At the HSE level, orthorhombic KY2CuS4 (Cmcm) shows a calculated minimum direct band gap of 2.08 eV and a bandgap calculated with spin–orbit coupling (SOC) of 1.93 eV. According to HSE, cubic K2S (Fm-3m) has a calculated minimum direct band gap of 3.57 eV and a bandgap calculated with spin–orbit coupling (SOC) of 3.34 eV.